{"formula": "CoCp(CO)2 adsorbed on bare monoclinic HfO2(-111)", "case": "associative (non-dissociative) adsorption at 0.76 nm⁻²", "xc": "r2SCAN+rVV10", "shortest bond length between an Co atom of the adsorbate and an Hf atom of the surface [angstrom]": 3.35, "shortest bond length between an O atom of the adsorbate and an Hf atom of the surface [angstrom]": 2.13, "shortest bond length between an C atom of the adsorbate and an O atom of the surface [angstrom]": 1.34, "largest change in carbon-oxygen bond length on adsorption [angstrom]": 0.141, "largest change in cobalt-carbon bond length on adsorption [angstrom]": 0.133, "largest adsorption-induced change in C-C bond length [angstrom]": -0.028}